Calculated properties

| formula | space group | functional | calculated VBM–CBM gap [eV] | experimental value |
|---|---|---|---|---|
| rhombohedral Cu2Au4AlSn | R-3m, No. 166 | DFT (r2SCAN) | 0.00 | - |
| tetragonal K8BaSe6 | I-42m, No. 121 | hybrid DFT (HSE06) | 0.00 | - |
| orthorhombic Gd | Cmme, No. 67 | DFT (r2SCAN) | 0.00 | Gd (phase not stated): band gap 0 eV (metallic, no gap) |
| Rb5BiO4F2 | Amm2 | hybrid DFT (HSE06) | 3.72 | - |